Simulation summary

monoclinic ordered Zr0.75Ti0.25CoGe (Pm), ε_[100] = +0.8%, uniaxial; DFT (r2SCAN); computed E_g 0.00 eV
hexagonal vanadium(II) selenide (VSe) (P63/mmc); hybrid DFT (HSE06) (remark: not the ground state; doubtful); computed E_g 1.17 eV